First-principles data

ordered Mg0.8Cd0.2S [R3m]
functional: HSE06 hybrid DFT
E_f: -1.41 eV per atom

CdAg2SiTe4 [I-42m]
functional: HSE06+D3
E_f: -0.17 eV per atom